DFT results

an extra Ir atom in phosphosilicate glass with one P to eight Si, charge -1, Fermi level at mid-gap, mean over cells' lowest sites
functional: PBEsol on r²SCAN geometries
remark: not checked against measurements; the glass is a bond-switching model
insertion energy relative to bulk Ir: 5.49 eV
solution energy (atomic Ir reference): -2.88 eV

amorphous ternary oxide containing indium and gallium in a mole ratio of 1 to 2, O atom (neighbours Ga at 2.03 Å (which has 5 O), In at 2.08 Å (5 O), In at 2.11 Å (6 O), Ga at 2.12 Å (6 O)), defect-free, quenched sample 2, 1 eV broadening, energy scale calibrated to ZnO's measured peak
functional: LAK with a full core hole on r²SCAN geometries
remark: not checked against measurements; a learned potential made the glass
σ_peak (O K-edge absorption, 1st of 2 peaks): 0.83 Mb
O K-edge XAS peak cross-section (peak 2 of 2): 0.86 Mb

bare Ir(111), surface Ir atom (bonded to 9 Ir, and to Cl and W of the adsorbate; 0.1 Å above the adsorbate-free surface's top heavy atom) beside intact adsorbed WOCl4, coverage 0.98 per nm²
functional: r²SCAN ΔSCF on r²SCAN+rVV10 geometries
remark: its lab check passed, but had no case like this; partly dissociated, with a bond stretched by over 18%; at best metastable, as a reacted form is lower
Ir 4f7/2 BE (vs. EF, one-point calibration to experiment): 60.58 eV
Ir 4f7/2 binding energy shift relative to the substrate peak: -0.22 eV
initial-state contribution to the Ir 4f7/2 core-level shift relative to the substrate peak: -0.27 eV
relaxation contribution to the Ir 4f7/2 chemical shift with respect to the substrate peak: 0.05 eV

amorphous ternary oxide containing indium and gallium in a mole ratio of 2 to 1, 13 O atoms (those within 4 Å of the defect) at an O vacancy (charge +2; the missing O was bonded to 2 In and 2 Ga; nearest metals In at 1.8 Å, Ga at 2.1 Å, In at 2.2 Å, Ga at 2.6 Å and Ga at 3.4 Å)
functional: DFT-r2SCAN
remark: not checked against measurements; a learned potential made the glass; includes a lasting rearrangement of the glass; without the cell's charged background, about 0.2 eV higher per unit of positive charge
average initial-state O 1s core-level binding energy shift relative to the same atoms in the defect-free structure: -0.03 eV

monoclinic hafnium(IV) oxide [P21/c], Ba–F defect pair (Ba_Hf–F_O), on the O site with 3 Hf neighbours at a mean 2.08 Å, net spin 1 μB at charge -2 and 0 μB at charge -3
functional: DFT-r2SCAN
remark: it has rearranged away from the named sites; one charge is never the lowest (negative U); one charge would lose its carrier to a band; such values missed their lab check
Franck–Condon energy EFC in final charge state -2, from the ground-state geometry of initial charge state -3: 0.79 eV
Huang-Rhys parameter for charge state -2, from the relaxed geometry of charge state -3: 21
effective vibrational energy ħΩ of the charge -2 state along the -2/-3 configuration coordinate: 28 meV
Franck–Condon energy EFC in final charge state -3, from the ground-state geometry of initial charge state -2: 0.65 eV
Huang-Rhys parameter for charge state -3, from the relaxed geometry of charge state -2: 17
effective vibrational energy ħΩ of the charge -3 state along the -2/-3 configuration coordinate: 28 meV

the reaction PH3* → PH2* + H* on Mo/Si-terminated tetragonal MoSi2(110)
functional: optB88-vdW//rev-vdW-DF2
remark: not checked against measurements
ΔE_rxn (species adsorbed separately): 0.15 eV

amorphous ternary oxide containing gallium and zinc in a mole ratio of 1 to 2, O atom (bonded to 1 Ga and 2 Zn; 2.86 Å from the defect) at interstitial H (charge -1; as H on metal; nearest metals Ga at 1.6 Å, Zn at 2.9 Å, Zn at 3.1 Å, Ga at 3.2 Å and Zn at 3.4 Å)
functional: DFT-r2SCAN
remark: not checked against measurements; a learned potential made the glass; usually not the lowest form at this charge; without the cell's charged background, about 0.2 eV higher per unit of positive charge; with the core hole its sign may differ
ΔEB(O 1s, initial state) with respect to the pristine-film O average: -0.62 eV
initial-state O 1s core-level binding energy shift relative to the same atom in the defect-free structure: 0.00 eV

interstitial Cl in a non-crystalline In-Ga-Zn mixed oxide (In:Ga:Zn = 2:3:1 by moles of metal), at a site where it rests at charge -1 as a chloride ion, with Cl bonded to In at 2.55 Å, In at 2.76 Å, Fermi level at the conduction band minimum, against ½Cl2
functional: DFT-r2SCAN
remark: a learned potential made the glass; not checked against measurements; one site in one model; includes a lasting rearrangement of the glass
defect formation energy E^f[X^q] for q = -1: -0.77 eV

trimolybdenum silicide [Pm-3n], vanadium replacing Mo, rich limits set by the pure elements or spontaneous vacancies, ignoring other compounds
functional: RPBE on r²SCAN geometries
remark: not checked against measurements
solution energy of V under Mo-rich conditions, relative to bulk V: -0.51 eV
solution energy of V under Si-rich conditions, relative to bulk V: -0.92 eV

initially unpassivated, dimerized germanium (100) in the buckled p(2×2) structure, after adsorbing 9.4 sulfur atoms per nm², reaction H2S(g) → S(surface) + H2(g), 1.28 nm² cell
functional: (RPA+rSE)@PBEsol//r²SCAN+rVV10
remark: r2SCAN+rVV10 missed its lab check on metals; a rebuilt layer, which a real surface needn't reach
coverage-averaged reaction energy, 0 → this coverage: -0.98 eV

indium monoarsenide, Cd replacing In, charge -1, no free-carrier scattering, 1e20 defects/cm³
functional: HSE06 (partly with r²SCAN force constants) + T-matrix and Boltzmann transport
remark: the same calculation in r2SCAN missed its lab check on dopants that give free carriers; the defect's scattering is probably a little low
⟨τph-def⁻¹⟩ at 0.5 THz (IFC perturbation only): 0.014 ns⁻¹
⟨τph-def⁻¹⟩ at 1 THz (IFC perturbation only): 0.54 ns⁻¹
⟨τph-def⁻¹⟩ at 1.5 THz (IFC perturbation only): 23 ns⁻¹
⟨τph-def⁻¹⟩ at 2 THz (IFC perturbation only): 17 ns⁻¹

reconstructed SiO2 (α-cristobalite) (101) with NH2, after adsorbing 3.7 HCl per nm², reaction HCl(g) → HCl(surface, split or whole), 1.63 nm² cell
functional: RPBE//r²SCAN+rVV10
remark: not checked against measurements; the surface is metastable, as it has a lower form
coverage-averaged reaction energy, 0 → this coverage: -0.63 eV
ΔEr averaged over the coverage interval starting at 2.5 nm⁻² and ending at this coverage: -0.62 eV